With DFT-r2SCAN, we obtain for Al6W2Nb in No. 21 an a of 4.883 Å, a length of lattice vector b of 8.456 Å, a unit-cell parameter c of 6.821 Å, a crystal density of 7.340 g cm⁻³ and a nearest-neighbor distance averaged over all atoms of 2.642 Å.
Calculations on Al2Ga2GeO8 in No. 12 (at 1.5 GPa) with DFT-PBEsol yield an a of 11.86 Å, a length of lattice vector b of 2.949 Å, a unit-cell parameter c of 9.282 Å, a crystal density of 4.918 g cm⁻³, a nearest-neighbor distance averaged over all atoms of 1.842 Å and a shortest center-to-vertex distance in the Ge coordination polyhedron of 1.840 Å.
Calculations on YHF in F-43m with DFT-PBE yield a lowest Γ-point phonon frequency excluding acoustic modes (imaginary reported as negative) of 283.3 cm^-1.
Calculations on CoMnSrAs2 in No. 119 ((001) in-plane biaxial strain of -1.6%) with DFT-PBEsol yield a N(E) within ~0.2 eV of E_F of 0.755 states/eV per atom, a spin polarization near E_F of -32.67 %, a largest local magnetic moment (spin contribution) of 2.058 μB and an average in-plane stress (σ_xx + σ_yy)/2 (tensile > 0) of -1.283 GPa.
Calculations on Ag2ZnSnS4 in I-42m (+0.75% biaxial strain in the (110) plane) with DFT-PBEsol yield an a of 5.474 Å, a unit-cell parameter c of 11.97 Å, a crystal density of 4.891 g cm⁻³, a nearest-neighbor distance averaged over all atoms of 2.396 Å, a shortest center-to-vertex distance in the Zn coordination polyhedron of 2.343 Å and a maximum first-shell bond length around zinc of 2.354 Å. In the lab, unstrained Ag2ZnSnS4 (pirquitasite, I-4) shows a density of 4.822 g/cm³ (X-ray density, natural mineral). In the lab, unstrained Ag2ZnSnS4 (pirquitasite, stannite type, I-42m) shows a = 5.786, c = 10.829 Å.
Calculations on CuPdCo in No. 164 ((0001) in-plane biaxial strain of -1.5%) with LAK yield a net magnetic moment μ of 0.71 Bohr magnetons per atom.
Calculations on a sheet of GaTe (-1% biaxial strain in its plane) with PBE0@PBE yield a theoretical band gap of 2.74 eV.
With PET-OMAD-S (machine-learned potential), we obtain for In6AlP7 in I-4m2 an E_f of -0.25 eV atom⁻¹.
Calculations on CdPbSSe in No. 160 (in the PbZnSSe lattice) with DFT-PBEsol yield a nearest-neighbor distance averaged over all atoms of 2.729 Å and a ⟨d⟩ from the Cd site to its 3 NNs of 2.638 Å.
Calculations on SbVBr8 in No. 3 with GW (G0W0@PBE) (remark: doubtful: the step to a band edge, which was taken from another method's bands, may not hold here) yield a theoretical minimum direct energy gap of 1.182 eV.
Calculations on NaCl-type CeTe ((001) in-plane biaxial strain of -0.75%) with CHGNet 0.3.0 (machine-learned potential) yield an elastic strain energy of 1.341 meV/atom and an average in-plane stress (σ_xx + σ_yy)/2 (tensile > 0) of -0.968 GPa.
With DFT-PBEsol, we obtain for NbTiO4 in No. 115 an E_f of -2.77 eV atom⁻¹.